Simulation summary

According to MACE-MPA-0 (machine-learned potential), V5Ni (P6_3/mmc) has a volume of 13.3 Å³/atom. At the PET-OMat-S (machine-learned potential) level, Fe2Mn3Pt (P-3m1) (-1.2% biaxial strain in the (0001) plane) shows a volume of 12.3 Å³/atom. According to rev-vdW-DF2, WSSe (P-6m2) (P-6m2 atomic arrangement with 0% mixed pairs) has a volume of 19.2 Å³/atom. According to BEEF-vdW, Co2FeSi (Pm-3m) has a volume of 11.1 Å³/atom. According to HSE06, Li6TaBiO8 (Fmm2) (-3% uniaxial strain along [010]) has a volume of 9.6 Å³/atom. According to r2SCAN, Pt5CuP (P4/mmm) (+2.4% uniaxial strain along [100]) has a volume of 14.9 Å³/atom. At the r2SCAN level, Fe13Ge3 (Pm-3m) (biaxially strained by +1.5% in the (001) plane) (remark: doubtful) shows a volume of 12.0 Å³/atom. According to PBEsol, W2CoAl3 (R-3m) (biaxially strained by +3% in the (0001) plane) has a volume of 14.1 Å³/atom. At the EAM (force field) level, Ta2W9Mo (P-3m1) (biaxially strained by +1.6% in the (11-20) plane) shows a volume of 16.5 Å³/atom. At the PBEsol level, Mg3ScTe4 (Cmmm) shows a volume of 25.7 Å³/atom. At the r2SCAN level, L21 FeCo2Ge shows a volume of 11.6 Å³/atom. According to SCAN+rVV10, NaBaTiBiO6 (F-43m) (biaxially strained by +1% in the (001) plane) has a volume of 13.4 Å³/atom.